We ran r2SCAN on r2SCAN+rVV10 geometries on a free-standing (101) film of 5 cation layers cut from tetragonal (P42/nmc) HfO2 (indexed on a 3.6 × 3.6 × 5.2 Å cell, with 6 H2O taken up on each face per 45 Å² cell) (remark: not checked against measurements; some molecules are loosely bound and turn easily; sensitive to the arrangement of H) and found that its absolute vacuum-level difference between the two surfaces is 0.01 eV.